formula  symmetry  functional  result
Cs6Au3BrCl2  C2/m  r2SCAN+rVV10  quadrupole coupling size (Cl) 0.232 MHz; highest NQR line (Cl) 0.119 MHz
ZrNiPtZn  I-4m2, no. 119  DFT (r2SCAN)  quadrupole coupling size (Ni) 17.9 MHz; highest NQR line (Ni) 8.95 MHz; field gradient Vzz (Zn) 0.31 ×10²¹ V/m²; field gradient's asymmetry (Zn) 0.00; quadrupole coupling size (Zn) 0.903 MHz; highest NQR line (Zn) 0.271 MHz
K2MgSnBr6  P21/c  r2SCAN+rVV10  quadrupole coupling size (Mg) 0.946 MHz; highest NQR line (Mg) 0.255 MHz; field gradient Vzz (Sn) 1.21 ×10²¹ V/m²; field gradient's asymmetry (Sn) 0.64
ZnGa6Al  Amm2  DFT (r2SCAN)  quadrupole coupling size (Al) 3.11 MHz; highest NQR line (Al) 0.884 MHz
Ti6CuAl  P-6m2, no. 187  DFT (r2SCAN)  quadrupole coupling size (Al) 1.01 MHz; highest NQR line (Al) 0.283 MHz
LaNb2Ga4  I4/mmm, no. 139  DFT (r2SCAN)  quadrupole coupling size (Nb) 62.8 MHz; highest NQR line (Nb) 10.5 MHz; field gradient Vzz (Ga) -7.39 ×10²¹ V/m²; field gradient's asymmetry (Ga) 0.12; quadrupole coupling size (Ga) 30.6 MHz; highest NQR line (Ga) 15.3 MHz
Tl2ThBr4Cl2  C2/m, no. 12  r2SCAN+rVV10  quadrupole coupling size (Cl) 1.40 MHz; highest NQR line (Cl) 0.783 MHz
Na3La3PaS8  R-3m, no. 166  r2SCAN+rVV10  quadrupole coupling size (La) 36.9 MHz; highest NQR line (La) 7.86 MHz